First-principles data

compound, symmetry, system, functional, result
Bi₂O₂S, "Pnnm, orthorhombic", -, hybrid DFT (HSE06), computed energy gap 1.60 eV
ordered Ga₀.₈₇₅Al₀.₁₂₅Te₀.₃₇₅Se₀.₆₂₅, "P3m1, trigonal", under an applied pressure of 2 GPa, PET-OMAD-S+D3(BJ) (machine-learned potential), mean atomic volume 23.6 A^3/atom